Calculated properties

[DFT-PBEsol] ThIrBi, (110)-cut slab, about 7 Å thick, with lanthanum in place of the outermost thorium: WF = 3.36 eV
[DFT (LDA)] HfSbS4 (C2/m), sheet, 1 layer (remark: doubtful): WF = 6.10 eV
[r2SCAN+rVV10] Ni₂CuAl₂ (P3m1), (112̄0) surface, 7.9 Å thick film: WF = 4.74 eV
[HISS] FePd₂Cu, (100)-cut slab, thickness ≈ 8 Å, indexed as {110} in the underlying tetragonal cell, Ni substituted for the outermost Cu: WF = 4.56 eV